CrMnV2O8 (C2/m) (+0.5% biaxial strain in the (001) plane) was studied in DFT (LDA), where its unit-cell parameter a equals 8.102 Å, its lattice constant b equals 5.535 Å, its length of lattice vector c equals 5.945 Å, its density equals 4.197 g/cm^3, its mean nearest-neighbor separation equals 1.739 Å and its d_min(Cr–first shell) equals 1.889 Å.

Within DFT (PBE), HfTi2N3 (C2/m, No. 12) (-1.5% biaxial strain in the (001) plane) is found to have an average volume per atom of 10 Å³/atom.

Within DFT (r2SCAN), monoclinic Na2CO3 (+3% biaxial strain in the (001) plane, other dimensions held) is found to have a mean nearest-neighbor separation of 1.680 Å, a d_min(O–first shell) of 1.290 Å and a longest O–X distance (X = first-shell neighbor) of 1.293 Å.

Within EAM (force field), NiCu7 (C2/m) (remark: without LO-TO splitting) is found to have a highest Γ-point phonon frequency of 263 1/cm.

Within DFT (PBE), SnCO4 (C2, No. 5) is found to have an average volume per atom of 17 Å³/atom.

Cu3VO4 (I-42m, No. 121) (at 2 GPa) was studied in DFT (PBE), where its average volume per atom equals 12 Å³/atom.

CaCd2P2 (P-3m1, No. 164) (+1.6% uniaxial strain along [11-20], other dimensions held) was studied in DFT (PBEsol) (remark: without LO-TO splitting), where its highest Γ-point phonon frequency equals 251 1/cm.

Within DFT (PBEsol), RhCo3 (R-3m, No. 166) (remark: doubtful) is found to have an electronic density of states near the Fermi level (within about 0.2 eV) of 1.302 states/eV per atom and a degree of spin polarisation around EF of -39.30 %.